Simulation summary

Crystal  Space group  Case  Method  Remark  Result  expt.
α-SnSe  -  -  HSE06@PBE  -  theoretical band gap 1.03 eV  band gap = 0.9 eV (approximate)
AlGaNAs (11-20) surface  #160  thickness t = 3.6 Å  DFT-r2SCAN  -  mean distance to the nearest neighbour 1.964 Å; distance between the film's outermost nuclei 2.817 Å; shortest distance between two atoms 1.806 Å  -
alpha-CsCl (110) surface  -  thickness t = 14.4 Å  DFT (LDA)  doubtful: it includes the strain energy of another functional's geometry  surface energy 0.27 J/m²  -
ordered Si₀.₁₂₅Ge₀.₈₇₅  #215  -  B3LYP  -  theoretical band gap 0.91 eV  -